First-principles data

Formula & Space group & Theory & Effective mass of electrons [m_e] \\
\hline
YScF$_{6}$ & Fm$\bar{3}$m & r²SCAN & 2.40 \\